DFT results

Compound  Symmetry  System  Theory  Remark  Result
a-In–Ga–Zn–O with cation ratio In:Ga:Zn = 4:1:1  -  In atom (bonded to 6 O; 2.65 Å from the defect) at interstitial H (charge -1; as H on metal; nearest metals In at 1.9 Å, In at 2.0 Å, In at 2.7 Å, In at 2.9 Å and In at 3.5 Å)  r²SCAN  not checked against measurements; a learned potential made the glass; usually not the lowest form at this charge; without the cell's charged background, about 0.2 eV higher per unit of positive charge; with the core hole its sign may differ  initial-state In 1s core-level binding energy shift relative to the In average in the defect-free film -0.03 eV; initial-state indium 1s core-electron binding energy minus that of the same atom without the defect 0.10 eV
Pt  Fm-3m  Bi on Pt's site at the 1/2⟨110⟩ 60° dislocation, Burgers vector 1/2⟨110⟩, line along ⟨110⟩, glide plane (111), one defect per 8.3 Å of line  RPBE on PBEsol geometries  the same calculation in r2SCAN missed its lab check in other metals  defect–dislocation binding energy, positive for attraction 1.02 eV
N vacancy near the h-BN/monolayer WSe<sub>2</sub> interface  -  5.1 Å into the h-BN from interface 1, at a site bonded to 3 B  HSE06+D3(BJ)  one site in one model; includes a wider rearrangement of the stack; this method missed its lab check  vertical 0→+1 CTL above the VBM of 1L WSe<sub>2</sub> 0.88 eV; lattice relaxation energy following the vertical 0 → +1 transition 0.84 eV; total mass-weighted displacement, +1/0 2.0 amu^½ Å
antipolar Pbca HfO<sub>2</sub> co-doped with 3.12% Sc on the cation sublattice and 1.56% H on the anion sublattice  -  unstressed, disorder represented by a single Hf<sub>31</sub>ScO<sub>63</sub>H quasirandom cell  r²SCAN+rVV10  -  Sc effective coordination number 7.0; d<sub>mean</sub>(Sc), bond length 2.151 Å; Hf effective coordination number 6.9; d<sub>mean</sub>(Hf), bond length 2.133 Å; O effective coordination number 3.5; d<sub>mean</sub>(O), bond length 2.131 Å
zinc-blende InP  F-43m  In on P's site, charge 0, spin 1, about C3v symmetry, nucleus: In with 3 P at 2.53 to 2.56 Å and 1 In at 2.79 Å, 2.79 Å from the atom with the most spin, mean of 3 alike  r²SCAN on HSE06 geometries  the isotropic part lacks core polarization; in a test radical the isotropic part was over 25% off the all-electron value  Fermi contact hyperfine parameter a of ¹¹⁵In 276 MHz; ¹¹⁵In anisotropic HF coupling A<sub>aniso</sub> (A∥ = A<sub>iso</sub> + 2A_aniso) 46.7 MHz
monoclinic hafnium oxide  -  phosphorus in an interstitial position, charge state +3, free-carrier scattering neglected, defect concentration 1 × 10²⁰ cm⁻³, directionally averaged  r²SCAN + T-matrix and Boltzmann transport  this method missed its lab check on dopants that give free carriers; the defect's scattering is probably a little low; the host's anharmonic force constants fit less well than usual  lattice thermal conductivity at 300 K with defect scattering from force-constant changes only (defect mass neglected) 9.74 W/(m K)
a-HfO<sub>2</sub>/a-InGaZn<sub>4</sub>O<sub>7</sub> stack  -  O atom (bonded to 2 Zn at 2.06 to 2.20 Å, 1 In at 2.14 Å and 1 Hf at 2.16 Å; 3.1 Å from the defect's centre; 1.0 Å into the amorphous InGaZn4O7 from the interface) at an O vacancy (charge +2; 0.6 Å into the amorphous InGaZn4O7 from the interface) in a stack  HSE06  one small model of the interface; includes a wider rearrangement of the stack  IAO partial charge on O in the ground state -1.08 e
vapor-phase SiF<sub>2</sub> insertion into a bond of SiH(CH<sub>3</sub>)<sub>3</sub> producing CH<sub>3</sub>SiH(CH<sub>3</sub>)SiF<sub>2</sub>CH<sub>3</sub>  -  -  ωB97X-D3(BJ)  -  reaction entropy change ΔS at 298 K and a pressure of 1 bar -148.5 J/(mol K); ΔZPE of reaction 6.9 kJ/mol
reaction Rh(CH2CHCHCH2)(Cp)* + H* → Rh(CH2CHCHCH2)* + CpH* on Rh(111) precovered with 12.7 H per nm²  -  simulation cell of 1.57 nm² in the surface plane  RPBE//rev-vdW-DF2  an adsorbate's ring lies on the surface, and has nearly left its metal; an adsorbed state may be short-lived; the barrier may be too low, as DFT didn't follow the whole path  transition-state energy relative to the separately adsorbed reactants 0.69 eV
wurtzite beryllium oxide  -  gadolinium substitutional on beryllium  r²SCAN with HSE06 band edges  the carriers may be the host's own; this method missed its lab check  maximum stable charge state 1 e
indium gallium zinc oxide (ZnInGaO<sub>4</sub>)  R3m, No. 160  platinum substitutional on zinc, modeled as ordered, net defect charge +2 e, 2S = 2, defects at 1 × 10²⁶ m⁻³, scattering by free carriers omitted  PBEsol (partly with r²SCAN force constants) + T-matrix and Boltzmann transport  the same calculation in r2SCAN missed its lab check on dopants that give free carriers; the defect's scattering is probably a little low; leaves out scattering by the defect's spin or reorientation; the real, disordered material conducts heat much less well  mean phonon-defect scattering rate τ⁻¹ at a frequency of 0.5 THz 0.22 ns⁻¹; mean phonon-defect scattering rate τ⁻¹ at a frequency of 1 THz 15 ns⁻¹
antipolar Pbca phase of HfO<sub>2</sub> with Al substituted on 12.5% of the cation sites and 3.12% of the O sites vacant for charge compensation  -  epitaxial constraint: polar phase (111), biaxial strain +2%, orientation of lowest energy for this phase, 1 SQS, Hf<sub>28</sub>Al<sub>4</sub>O<sub>62</sub>  PBEsol  not checked against measurements; the monoclinic phase is strongly distorted  ΔE relative to the m-phase film 27.5 meV per formula unit
CHOH on the DMBD-covered Ru(0001) surface (1.3 DMBD nm⁻²)  -  1.59 nm² cell, dmbd: 2,3-dimethylbutadiene  rev-vdW-DF2  an adsorbed state may be short-lived  net Bader charge of the adsorbate -0.45 e; work function change upon adsorption, ΔΦ -0.13 eV; maximum harmonic vibrational wavenumber of the adsorbate 3481 cm⁻¹
second transition state in the aqueous cleavage of the Si-Si bond of SiHF-Si on an edge of a ten-atom cage cut from silicon and capped with H, as on a (100) face (a cluster model of silicon) by acid hydrolysis with H3O⁺  -  3 further explicit waters, etchant at 1 mol/L, associative path; at this point: Si-Si breaks and 2 H transfers  ωB97M-V/SMD//B3LYP-D4  -  WBI(Si–Si_leaving) 0.12; IAO net charge q(Si) of the central atom 1.25 e; IAO partial charge of the leaving silicon atom -0.41 e
amorphous Ga-Zn oxide (Ga:Zn = 1:1)  -  Ga atom (bonded to 4 O; 3.57 Å from the defect) at an O vacancy (charge 0; the missing O was bonded to 1 Ga and 3 Zn; nearest metals Zn at 1.4 Å, Zn at 1.8 Å, Zn at 2.1 Å, Ga at 2.2 Å and Ga at 3.5 Å)  HSE06 on r²SCAN geometries  such values missed their lab check; a learned potential made the glass  ⁷¹Ga C_Q -10.8 MHz
4H-SiC  P63mc  Au on Si's site, 4H polytype, charge 0, spin 3/2, on the hexagonal site of Si, about C3v symmetry, nucleus: C with 3 Si at 1.85 Å and 1 Au at 2.13 Å, 2.13 Å from the atom with the most spin  DD-PBE0 on HSE06 geometries  -  A<sub>iso</sub>(¹³C) 12.7 MHz; anisotropic ¹³C HFC A<sub>aniso</sub> (A∥ = A<sub>iso</sub> + 2A_aniso) 10.1 MHz; spin density integrated over the atom's Voronoi cell 0.369 electrons
wurtzite gallium nitride  P6<sub>3</sub>mc, No. 186  magnesium substitutional on gallium next to a cadmium substitutional on gallium, charge -1, spin 1/2, about Cs symmetry, nucleus: Mg with 4 N at 2.02 to 2.05 Å, part of the defect, 2.05 Å from the atom with the most spin  PBEsol on HSE06 geometries  -  ²⁵Mg quadrupolar coupling constant C<sub>Q</sub> 6.40 MHz; spin density integrated over the atom's Voronoi cell 0.004 electrons
the reaction Si2Cl6* → 2 SiCl3* on Si-terminated tetragonal MoSi2(112) precovered with 1.8 C6H6 per nm²  -  1.65 nm² cell  harmonic transition-state theory on RPBE//rev-vdW-DF2  only an estimate, as no saddle converged; may be too fast, as any rise to the separated fragments isn't counted; further bonds break past the saddle; the reactant is unbound in this method, so this means little  log10 of the forward rate constant in s⁻¹ at 200 °C -10.6; log10 of the forward rate constant in s⁻¹ at 300 °C -6.6; log10 of the forward rate constant in s⁻¹ at 400 °C -3.8
bare α-Al2O3(0001)  -  surface O atom (bonded to 2 Al, and to Si of the adsorbate; 0.2 Å above the adsorbate-free surface's top heavy atom; one of 2 alike) beside the adsorbed product of the step SiCl3* → SiCl2* + Cl* (earlier: Si2Cl6 dissociates at its bond to SiCl3; SiCl3 = trichlorosilyl), coverage 0.73 per nm²  r²SCAN ΔSCF on r²SCAN+rVV10 geometries  its lab check passed, but had no case like this; the product may have lower forms  O 1s BE (vs. E<sub>vac</sub> of the adsorbate-free surface, one-point calibration to experiment) 537.23 eV; ΔBE(O 1s) vs. the substrate peak 1.89 eV; initial-state contribution to the O 1s core-level shift relative to the substrate peak 1.87 eV; ΔBE_final(O 1s) vs. substrate peak 0.02 eV
silanol-terminated alpha-quartz SiO<sub>2</sub>(0001) (9.7 OH nm⁻², all geminal)  -  ordered monolayer of the aminosilane C11H19NSi (O-H* + R-SiMe2(NMe2) → O-SiMe2R* + HNMe2, R = benzyl), packing density 1.95 molecules/nm², 2 per supercell  r²SCAN+rVV10 on rev-vdW-DF2 geometries  this kind of calculation missed its lab check; such changes were mostly too negative  WF shift vs. uncoated substrate (flat-band vacuum-level step) -0.66 eV
Al<sub>0.25</sub>Ga<sub>0.75</sub>N grown pseudomorphically on GaN(0001)  -  N atom (bonded to 1 Al at 1.87 Å and 3 Ga at 1.93 to 1.99 Å; 3.3 Å from the defect's centre; 1.1 Å into the Al0.25Ga0.75N from the interface at the Ga face (0001) of GaN) at an N vacancy (charge -1; 1.6 Å into the GaN from the interface at the Ga face (0001) of GaN) in a stack  PBEsol ΔSCF on HSE06 geometries  atoms' shifts narrowly missed their lab check; one small model of the interface; the alloy is an ordered stand-in; includes this model's interface dipole  N 1s CLS vs. the mean BE in the defect-free GaN interior -0.69 eV; initial-state term of the N 1s XPS chemical shift, measured from the mean peak position within the GaN layer of the defect-free model -0.66 eV; core-hole screening term in the nitrogen 1s photoemission shift from the mean line inside the GaN before the defect is introduced -0.03 eV
tantalum disilicide (TaSi<sub>2</sub>)  P6<sub>2</sub>22, No. 180  vacancy-assisted niobium migration, substituting for Ta, as a complex with a vacant Ta site  RPBE on r²SCAN geometries  not checked against measurements  vacancy–solute binding energy, positive for attraction -0.01 eV
a-In–Ga–Zn–O with cation ratio In:Ga:Zn = 3:2:1  -  O atom (neighbours In at 2.06 Å (which has 4 O), In at 2.21 Å (5 O), In at 2.21 Å (6 O), In at 2.37 Å (6 O); 2.76 Å from the defect) at an O vacancy (charge +2; the missing O was bonded to 4 In; nearest metals In at 2.2 Å, In at 2.4 Å, In at 2.5 Å, In at 2.5 Å and In at 3.0 Å)  r²SCAN  not checked against measurements; a learned potential made the glass; without the cell's charged background, about 0.2 eV higher per unit of positive charge; with the core hole its sign may differ  initial-state O 1s core-level binding energy shift relative to the O average in the defect-free film 0.77 eV; initial-state oxygen 1s core-electron binding energy minus that of the same atom without the defect 0.69 eV
a-In–Ga–Zn–O with cation ratio In:Ga:Zn = 1:1:4  -  Zn atom (bonded to 4 O; 3.05 Å from the defect) at an O vacancy with one H 3.8 Å away (charge -1; as H on metal; the missing O was bonded to 1 In, 1 Ga and 2 Zn; the metals nearest to the vacant site are Zn at 1.6 Å, In at 1.6 Å, Zn at 2.1 Å, Zn at 2.4 Å and Ga at 2.9 Å)  r²SCAN  such values missed their lab check; a learned potential made the glass; it may ionize in a larger cell; metals trap two of the electrons, and in HSE06 such forms are almost never as stable as charge +1  C_Q(⁶⁷Zn) 14.1 MHz; η (EFG) 0.61
La_Hf + V_O complex at the (110)-plane 180° domain wall in Pca2₁ orthorhombic Hf<sub>0.5</sub>Zr<sub>0.5</sub>O<sub>2</sub>  -  tetragonal pattern inverted, polar layers aligned, layer-by-layer cation ordering along c, defect charge q = +1, located at (0, 0, 0) and (0.25, -0.25, -0.25) of the non-polar parent cell, 3-coordinate O site, one defect per 74 Å² of wall, oxygen crossing the cation plane as the wall moves  HSE06 on r²SCAN+rVV10 geometries  not checked against measurements; the defect changes its form as the wall passes; a layer can be half reversed, so the wall's places are only nominal; the wall slides freely from some places; depends on the cell's width; uncorrected for its images' field, which can attract the wall  highest overall energy barrier for domain-wall motion past the defect in the easier direction 1.092 eV; overall activation energy for the domain wall to cross the defect, harder direction 1.535 eV
rhenium (Re)  P6<sub>3</sub>/mmc, No. 194  -  PBEsol + non-self-consistent spin-orbit coupling on rescaled r²SCAN geometries  not checked against measurements  area-normalised bulk conductance in the ballistic limit ([1-100] direction, 300 K) 0.974 ×10¹⁵ S/m²
loss of one H atom from adsorbed CF<sub>3</sub>CHO to the Ir(111) surface, leaving CF<sub>3</sub>CO* and H*, at a nitrogen precoverage of 3.9 atoms per nm²  -  simulation cell of 1.03 nm² in the surface plane  rev-vdW-DF2  this method missed its lab check on clean surfaces' barriers  transition-state energy relative to the adsorbed reactant 0.15 eV; activation barrier for the back reaction starting from separately adsorbed products 0.63 eV
Ru2Si  Pnma  free-standing 0.7 nm thick (100) film, 16 atomic layers, both faces Ru-terminated and cut 0.18 Å above the next Si layer  PBEsol on rescaled r²SCAN geometries  functionals differ widely on its moments  N(E<sub>F</sub>) 1.01 states/(eV atom)
α-In<sub>2</sub>Se<sub>3</sub>-type monolayer of Al<sub>2</sub>S<sub>2</sub>Se (S-Al-S-Al-Se from the bottom)  -  top-tetrahedral reversed form strained to the lattice of the bottom-tetrahedral polar form  PBEsol  not checked against measurements  energy relative to the polar phase 56.90 meV per 5-atom cell; electrostatic potential step ΔV (upper minus lower vacuum) 2.163 V
Co(0001) clean surface  -  reaction ZnEt* → Zn* + Et* (further dissociation; following ZnEt2 → ZnEt* + Et*; the grafted Zn is bonded to three Co of the surface), 0.84 nm² slab cell  r²SCAN+rVV10  not checked against measurements  Δ<sub>r</sub>E 0.23 eV; ΔE<sub>r</sub> (product at best site found) 0.12 eV
2×1-reconstructed Ge(100) with OH and H sharing each dimer and no alternation of the OH side along the row  -  reaction O-H* + MgCp2 → O-Mg(C5H5)* + CpH (first ligand exchange), 1.28 nm² slab cell  rev-vdW-DF2//r²SCAN+rVV10  r2SCAN+rVV10 missed its lab check on barriers; a higher saddle may lie on the way  activation energy with respect to the adsorbed reactant 0.33 eV; ΔE‡ measured from the infinitely separated reactants -0.61 eV; E<sub>a</sub>,rev (from adsorbed products) 0.32 eV; overall activation energy, largest rise from any state to a later one, with desorption included 0.33 eV
reaction MoHCp(CO)3* → MoCp(CO)3* + H* on Mo(110) precovered with 1.7 (Cp) per nm²  -  simulation cell of 1.75 nm² in the surface plane  harmonic transition-state theory on rev-vdW-DF2  this method missed its lab check on clean surfaces' barriers; an adsorbed state may be short-lived; it may split as it lands; may be too fast, as any rise to the separated fragments isn't counted  log10 of the forward rate constant in s⁻¹ at 200 °C 13.0; log10 of the forward rate constant in s⁻¹ at 300 °C 13.0; log10 of the forward rate constant in s⁻¹ at 400 °C 13.0